{"compound": "Al3 Ga2 Ir1 Sc3", "system": "(10-10) thin film, about 12 Å thick (on the ordered crystal's own axes), with Sn for the outermost Ga", "method": "HSE06", "remark": "doubtful: the average over energy may be far from the value at the Fermi level itself, and can even change the other way", "density of electronic states g(E) within roughly 0.2 eV on either side of the Fermi level [states/eV per atom]": 0.489}
{"compound": "cubic Cu1 Fe1 Hf2 (110) surface", "space_group": "Fm-3m", "system": "8.9 Å film", "method": "r2SCAN", "density of electronic states g(E) within roughly 0.2 eV on either side of the Fermi level [states/eV per atom]": 0.739, "spin polarization ratio near the Fermi energy [%]": -16.09, "highest spin magnetic moment among all atomic sites [μ_B]": 1.777}
{"compound": "rhombohedral Ge2 Te3", "space_group": "R-3m", "method": "TM", "density of electronic states g(E) within roughly 0.2 eV on either side of the Fermi level [states/eV per atom]": 0.574}
{"compound": "NaLiBa2Nb4O12", "space_group": "I4/mmm", "method": "r2SCAN", "remark": "doubtful: the cell and its end members may not have kept one structure", "enthalpy of mixing ΔH_mix from the P4/mmm end members NaBaNb2O6 and LiBaNb2O6 [meV per atom]": -0.275}
{"compound": "rhombohedral As2 Ga5 N2 P1 (11-20) surface", "space_group": "R3m", "system": "5.5 Å film", "method": "r2SCAN", "remark": "doubtful: the cell's symmetry or starting geometry may have kept it from a lower structure", "CBM depth below vacuum [eV]": 4.4}
{"compound": "Cu2SiTe3", "space_group": "Cm", "method": "r2SCAN", "lattice parameter a [Å]": 7.263, "lattice constant b [Å]": 12.50, "cell parameter along the c axis [Å]": 4.230, "ρ [g/cc]": 5.720, "mean NN distance [Å]": 2.537, "mean bond length at the Si site for 4-fold coordination [Å]": 2.584, "expt.": "Cu2SiTe3 (cubic): density = 5.47 g/cm³ (possibly tetragonal)"}
{"compound": "HgZnS2", "space_group": "Cm", "method": "r2SCAN+SOC", "hole effective mass m_h* harmonically averaged over directions [m_e]": 0.268}
{"compound": "chalcopyrite CuBSe2", "space_group": "I-42d", "system": "Pd on the Cu site, 25% Pd", "method": "LMBJ", "calculated widest gap in the density of states around E_F [eV]": 1.127, "calculated HOMO-LUMO gap [eV]": 0.117}
{"compound": "trigonal As2 Sb2 Ti1 Zr3", "space_group": "P3m1", "system": "Ta on the Zr site (site 2 of 3), 1 in 12", "method": "r2SCAN", "lattice parameter a [Å]": 3.886, "cell parameter along the c axis [Å]": 13.08, "average nearest-neighbor distance at the 6-coordinate dopant site [Å]": 2.761, "relative change in volume per atom [%]": -0.876}
{"compound": "monoclinic Ir1 Si1", "space_group": "P2_1/c", "method": "optPBE-vdW", "heat of formation [eV/atom]": -0.5, "expt.": "Ir1 Si1 (Pnma): formation enthalpy = -0.69383 eV/atom"}
{"compound": "rhombohedral ordered Ga0.75Al0.25N", "space_group": "R3m", "system": "neutral Al-on-Ga antisite (site 2 of 3), 32-atom cell, from the pure elements", "method": "revTPSS", "remark": "doubtful: it includes the strain energy of another functional's geometry", "defect formation enthalpy ΔH_f [eV]": -1.9}
{"compound": "Al1 Pd1 Y4 Zn2", "system": "(10-10) thin film, about 7 Å thick ({211} on the underlying cubic axes), with Ga for the outermost Al", "method": "HSE06", "calculated VBM–CBM gap [eV]": 0.0}
{"compound": "triclinic As1 Ca2 Rh2", "space_group": "P-1", "method": "WC", "density of electronic states g(E) within roughly 0.4 eV on either side of the Fermi level [states/eV per atom]": 0.376}
{"compound": "monoclinic Al1 Ga1 S1 Se1 Te1", "space_group": "Cc", "method": "r2SCAN", "heat of formation [eV/atom]": -0.8}
{"compound": "LaCrF6", "space_group": "Fm-3m", "method": "BEEF-vdW", "highest spin magnetic moment among all atomic sites [μ_B]": 2.801}
{"compound": "tetragonal Cr1 Ta2 (001) surface", "space_group": "I4/mmm", "system": "4.8 Å film", "method": "HSE06", "density of electronic states g(E) within roughly 0.2 eV on either side of the Fermi level [states/eV per atom]": 0.539}